Within PET-OMat-S (machine-learned potential), monoclinic ordered W<sub>0.5</sub>Mo<sub>0.5</sub>O<sub>3</sub> (#4) is found to have a modulus of rigidity (Hill average) of 51.75 GPa, a Young's modulus (Voigt–Reuss–Hill average) of 122.0 GPa, a Poisson's ratio from the Hill-averaged bulk and shear moduli of 0.179, a polycrystalline longitudinal elastic wave velocity v<sub>l</sub> of 4.905 km/s, an isotropic aggregate V<sub>S</sub> of 3.068 km/s and a Debye temperature derived from elastic moduli of 415.6 K.

WSnS4 (Pmma) (+1% uniaxial strain along [010]) was studied in PBE+D3(BJ), where its lattice parameter a equals 10.81 Å, its b lattice parameter equals 3.385 Å, its c-axis lattice parameter equals 6.517 Å, its density ρ equals 5.999 g/cc, its mean nearest-neighbour distance equals 2.439 Å and its minimum distance from S to its nearest neighbors equals 2.353 Å.

Within DFT-PBE, tetragonal BaMnPAs (#139) is found to have a calculated bandgap of 0.00 eV.

trigonal MgCdZnO<sub>3</sub> (#156) was studied in DFT-r2SCAN, where its second-order elastic constant C<sub>33</sub> equals 231.7 GPa and its second-order elastic constant C<sub>44</sub> equals 25.14 GPa.

orthorhombic Si<sub>4</sub>CGe<sub>3</sub> (#38) (-1.6% axial strain in the [010] direction) was studied in DFT-PBEsol, where its longest center-to-vertex distance in the Si coordination polyhedron equals 2.307 Å and its mean transverse normal strain equals 0.407 %.

tetragonal ordered SnCd<sub>0.5</sub>Zn<sub>0.5</sub>O<sub>2</sub> (#123) was studied in SevenNet-l3i5 (machine-learned potential) (remark: without LO-TO splitting), where its ω<sub>max</sub>(Γ) equals 252 cm^-1.

Within DFT (LDA), monoclinic Ta<sub>2</sub>PVO<sub>10</sub> (#6) is found to have a density ρ of 6.784 g/cc, a mean nearest-neighbour distance of 1.748 Å, a lattice parameter a of 6.234 Å, a b lattice parameter of 3.540 Å, a c-axis lattice parameter of 6.745 Å and a β angle of the conventional unit cell of 96.76 degrees.

orthorhombic ordered Ge<sub>0.5</sub>Si<sub>0.5</sub>O<sub>2</sub> (#65) (under +3% shear between [001] and [010]) was studied in DFT-PBE, where its calculated direct band gap equals 2.682 eV.

Within DFT-r2SCAN, tetragonal Li<sub>2</sub>CdSiSe<sub>4</sub> (#82) (remark: without LO-TO splitting) is found to have an ω<sub>max</sub>(Γ) of 411 cm^-1.

Within DFT-PBEsol, monoclinic ordered Hf<sub>0.5</sub>Zr<sub>0.5</sub>Si<sub>2</sub> (#13) is found to have a V/N of 16.0 Å³ per atom.

Within PET-OMAD-S (machine-learned potential), orthorhombic Cd<sub>2</sub>Zn<sub>2</sub>PbGeO<sub>8</sub> (#25) is found to have a V/N of 12.6 Å³ per atom.

Within TPSS, hexagonal close-packed La (-0.8% (0001) biaxial strain) is found to have a mean density of states in a window of roughly ±0.2 eV centred on E<sub>F</sub> of 1.916 states/eV per atom and an average v<sub>F</sub> of 3.524 10⁵ m/s.

Within DFT-PBE, tetragonal ordered GaP<sub>0.5</sub>As<sub>0.25</sub>Sb<sub>0.25</sub> (#111) (remark: without LO-TO splitting) is found to have an ω<sub>max</sub>(Γ) of 318 cm^-1.

A two-dimensional crystal of GeS<sub>2</sub> was studied in DFT-PBEsol, where its hole effective mass (harmonic mean over directions) equals 0.665 mₑ.

Within DFT-PBEsol, rhombohedral ordered KCl<sub>0.5</sub>Br<sub>0.5</sub> (#166) (+0.75% (0001) biaxial strain) is found to have a calculated direct band gap of 4.542 eV.

rhombohedral VMo<sub>2</sub>TaC<sub>4</sub> (#160) (-4.5% (10-10) biaxial strain) was studied in PET-OMAD-S (machine-learned potential), where its V/N equals 9.5 Å³ per atom.